Simulation summary

Substitutional Ca on the Mo site (CaMo) in MoP (molybdenum phosphide) [P6̄m2, #187] (chemical potentials bounded by the elemental phases or spontaneous vacancy formation, competing compounds not considered) was studied in r²SCAN (remark: not checked against measurements), where its solution energy (Mo-rich, Ca from bulk Ca) equals 1.53 eV and its solution energy (P-rich, Ca from bulk Ca) equals 0.12 eV.
Within HSE06 on r2SCAN geometries, Ga interstitial at the 90° Shockley partial dislocation in Si (silicon) [Fd3̄m, #227] (Burgers vector 1/6⟨112⟩, line along ⟨110⟩, glide plane (111), core structure: glide set, with the double-period reconstruction, one defect per 15.4 Å of line) (remark: the same calculation in r2SCAN missed its lab check) is found to have a binding energy to the dislocation (positive if they attract, charge +1) of 1.36 eV.
Within rev-vdW-DF2, SiH2CH3 adsorbed on Si-terminated tetragonal MoSi2(112) precovered with 3.6 (Cp) per nm² (periodic surface cell of 1.65 square nanometres) (remark: the layer rearranges into a higher form than its reference, and a lower one may exist; the search may have missed a lower arrangement of the layer) is found to have a net Bader charge on the adsorbate of -0.33 e, a work function change on adsorption of -0.11 eV and a highest harmonic wavenumber of the adsorbate of 3085 cm-1.
Substitutional Sc on the La site (ScLa) in hexagonal lanthanum oxide [P3̄m1, #164] (charge -1, spin 1/2, about Cs symmetry, nucleus: La with 7 O at 2.32 to 2.75 Å, 3.98 Å from the atom with the most spin, mean of 2 alike) was studied in HSE (remark: hardly checked against measurements for such a metal; the cell is far too small for this state; the orbital term is left out, and may be large; the isotropic part lacks core polarization), where its isotropic ¹³⁹La hyperfine coupling a equals 17.6 MHz and its axial ¹³⁹La hyperfine coupling b (A∥ = a + 2b) equals -0.32 MHz.
Within HSE06 on r2SCAN+rVV10 geometries, Pca2_1 HfO₂:(La,Si) with 12.5% La and 6.25% Si on the cation sublattice and 3.12% charge-compensating V_O on the O sublattice (stress-free, single Hf₂₆La₄Si₂O₆₂ special quasirandom structure, lowest-barrier path found without constraints for polarization reversal in 32 formula units) is found to have a computed band gap (at the transition state) of 5.46 eV.
F on O's site next to Ge on Y's site in cubic Y2O3 [Ia-3] (charge -1, spin 1/2, on the Y site with 6 O at a mean 2.28 Å, about C1 symmetry, nucleus: Y with 6 O at 2.28 to 2.32 Å, 3.29 Å from the atom with the most spin) was studied in HSE (remark: the isotropic part lacks core polarization), where its principal ⁸⁹Y hyperfine value (smallest in size) equals 0.68 MHz, its principal ⁸⁹Y hyperfine value (middle in size) equals 1.15 MHz and its principal ⁸⁹Y hyperfine value (largest in size) equals -1.40 MHz.
Within optB86b-vdW on r2SCAN geometries, In diffusion by exchange with a vacancy in TaTiN₂ [I4₁/amd, #141] (ordered alloy, substitutional on the N site, paired with a N vacancy) (remark: the same calculation in r2SCAN missed its lab check; diffusion in real samples may be far faster) is found to have an activation energy of diffusion with equilibrium vacancies (against N2) of 3.89 eV.
Within RPBE on r2SCAN geometries, interstitial Cu in RhSi [Pnma] (remark: not checked against measurements) is found to have a solution energy (against bulk Cu) of 1.94 eV.
CH2OH adsorbed on Ir(211) precovered with 1.6 hfac per nm² (1.82 nm² cell, hfac: hexafluoroacetylacetonate) was studied in rev-vdW-DF2, where its net Bader charge on the adsorbate equals -0.04 e, its work function change on adsorption equals -0.36 eV and its highest harmonic wavenumber of the adsorbate equals 3607 cm-1.
The recoil ejection of Cl from the surface of ruthenium (0001) (clean starting surface, added chlorine coverage 15.9 nm⁻²) (3.496 eV Cl recoil perpendicular to and away from the surface, outermost site, 1 Cl–Ru surface bond, cell area 0.76 nm², 0 K, one run) was studied in r2SCAN molecular dynamics, where its rise of the Cl (at 13.69 fs) equals 0.58 Å, its rise of the Cl (at 25.8 fs) equals 1.01 Å, its rise of the Cl (at 43.33 fs) equals 1.52 Å, its rise of the Cl (at 68.72 fs) equals 2.06 Å, its rise of the Cl (at 98.86 fs) equals 2.55 Å and its rise of the Cl (at 134.59 fs) equals 3.03 Å.
Within r2SCAN+rVV10, a surface Al atom (bonded to 4 O, and to Cl of the adsorbate; 0.8 Å above the adsorbate-free surface's top heavy atom) beside reacted WOCl4 (split into Cl2OW (on Al and O) and 2 × Cl (on Al)) on clean α-Al₂O₃(0001) surface (adsorbed at a surface density of 0.73 × 10¹⁴ per cm²) (remark: other products may be lower) is found to have a shortest bond length Al-O of 1.72 Å, a longest bond length Al-O of 2.20 Å and a bond length Al-Cl (to the adsorbate) of 2.14 Å.
A Ga atom (bonded to 4 O; 3.56 Å from the defect) at interstitial H (charge -1; as a hydroxyl; nearest metals In at 2.5 Å, Zn at 2.7 Å, Zn at 2.7 Å, In at 3.6 Å and Ga at 3.6 Å) in low-density a-InGaZnO₄ (ρ = 4.75 g/cm³) was studied in LAK on r2SCAN geometries (remark: such values missed their lab check; a learned potential made the glass; metals trap two of the electrons, and in HSE06 such forms are almost never as stable as charge +1), where its quadrupole coupling C_Q of ⁷¹Ga equals -10.5 MHz.